Computed values

DFT-PBEsol predicts that Hg1 S4 Te1 Zn4 (Cm) has a hole mass (harmonic mean over directions) of 0.449 m_e.
DFT (r2SCAN) predicts that zinc-blende CdSe has a hole mass (harmonic mean over directions) of 0.228 m_e, a shear modulus (Hill average) of 15.32 GPa, a Young's modulus (Hill average) of 41.87 GPa, an elastic constant C11 of 63.52 GPa and an elastic constant C12 of 46.49 GPa. Experimentally, CdSe (F-43m) has a Young's modulus of 53 GPa (film, on GaSb (211)B substrate, nanoindentation). Experimentally, CdSe (P63mc) has a hole mass of 0.6 m_e (density-of-states) and a shear modulus of 15.3 GPa.
mBEEF gives Si1 Te4 Zn2 (I-42m) (remark: doubtful) a hole mass (harmonic mean over directions) of 0.466 m_e.
MGGAC predicts that Bi1 Li1 O2 (P4/nmm) has a hole mass (harmonic mean over directions) of 0.378 m_e and a median energy of the optical transitions of 5.084 eV.
DFT-PBEsol gives SrCu3InSe4 (Ama2) (on the lattice of SrCu3InS4) a hole mass (harmonic mean over directions) of 0.469 m_e.
HLE17 gives Hf3 S5 Se1 (Cm) (+2.25% [010]/[100] shear strain) a hole mass (harmonic mean over directions) of 0.410 m_e.
DFT (r2SCAN) gives Cd1 Te2 Zn1 (P-4m2) (+3% axial strain in the [110] direction) a hole mass (harmonic mean over directions) of 0.220 m_e, a median energy of the optical transitions of 4.622 eV, an energy relative to the unstrained cell of 2.749 meV/atom and a uniaxial stress, positive in tension of 1.010 GPa.
HSEsol gives C1 Cl3 F3 Ge1 (C2/m) (remark: doubtful) a hole mass (harmonic mean over directions) of 4.644 m_e.
DFT (LDA) gives S2 Sn1 (P21/c) (remark: doubtful) a hole mass (harmonic mean over directions) of 0.746 m_e.
DFT (r2SCAN) predicts that Be1 Cd3 S4 (I-42m) has a hole mass (harmonic mean over directions) of 0.430 m_e, a shear modulus (Hill average) of 24.53 GPa, a Young's modulus (Hill average) of 65.76 GPa, an elastic constant C11 of 90.36 GPa and an elastic constant C12 of 58.50 GPa.
DFT (r2SCAN) gives Be6 Cd1 Hg1 Te8 (F-43m) a hole mass (harmonic mean over directions) of 0.287 m_e and a median energy of the optical transitions of 5.175 eV.
DFT (LDA) predicts that Al3 Ga5 P1 Sb7 (Pmm2) has a hole mass (harmonic mean over directions) of 0.087 m_e.
DFT-PBEsol predicts that Be1 Ge1 Li1 Na1 Se4 (I-4) (+1% axial strain in the [001] direction) has a hole mass (harmonic mean over directions) of 0.641 m_e, an energy relative to the unstrained cell of 0.079 meV/atom and a uniaxial stress, positive in tension of 0.128 GPa.
rVV10 gives C6H6Se4 (P21) (remark: doubtful) a hole mass (harmonic mean over directions) of 1.584 m_e.
BLYP predicts that LaLuH2O2S2 (Pm) (remark: doubtful) has a hole mass (harmonic mean over directions) of 0.571 m_e.
optB86b-vdW gives C2H6N10S2 (P-1) a hole mass (harmonic mean over directions) of 1.585 m_e.